rVV10 run on C9H7Bi3 (P-1, No. 2) finished: formation energy = 0.37 eV/atom
PET-OMAD-S+D3(BJ) (machine-learned potential) run on ordered AlP0.25As0.75 (Amm2, No. 38) finished: formation energy = -0.39 eV/atom
SCAN run on Ca2AgHgAs2 (P-6m2) (remark: doubtful: it includes the strain energy of another functional's geometry) finished: formation energy = -0.71 eV/atom
DFT (PBEsol) run on MoAlGe (I4mm, No. 107) finished: formation energy = -0.24 eV/atom
PET-MAD-S 1.6 (machine-learned potential) run on GaBSi4Sb2 (I-4, No. 82) finished: formation energy = 0.13 eV/atom
DFT (r2SCAN) run on Sr3Mg4Y (P4/mmm, No. 123) finished: formation energy = -0.05 eV/atom
BLYP run on Cr4Fe (I4/m, No. 87) (remark: doubtful: it includes the strain energy of another functional's geometry) finished: formation energy = 0.15 eV/atom
DFT (LDA) run on In2AlSb3 (Cm) (remark: doubtful: it includes the strain energy of another functional's geometry) finished: formation energy = -0.12 eV/atom
PET-OMat-S (machine-learned potential) run on Sc2Pb3Ge (Pm, No. 6) finished: formation energy = -0.26 eV/atom
DFT (PBEsol) run on HoLa2O4Cl (P4/mmm, No. 123) finished: formation energy = -3.26 eV/atom
mBEEF run on CsNbO3 (R3m) finished: formation energy = -2.59 eV/atom
DFT (r2SCAN) run on ZrNiSi2 (Cmcm, No. 63) finished: formation energy = -0.77 eV/atom
DFT (r2SCAN) run on B4PAsBiSb (Pm, No. 6) finished: formation energy = 0.29 eV/atom
DFT (r2SCAN) run on ordered Sn0.5Si0.5O2 (R3m, No. 160) finished: formation energy = -2.18 eV/atom
DFT (r2SCAN) run on Mg2SrUO6 (R-3, No. 148) finished: formation energy = -3.11 eV/atom
SevenNet-l3i5 (machine-learned potential) run on CaLa3Rh2Si2 (P1, No. 1) finished: formation energy = -0.75 eV/atom